According to DFT (r2SCAN), cubic RbCuH2 (Fd-3m) has a mean electron mass of 0.24 electron masses.

According to DFT (LDA), triclinic CuAgAl2STe3 (P1) has a mean electron mass of 0.14 electron masses.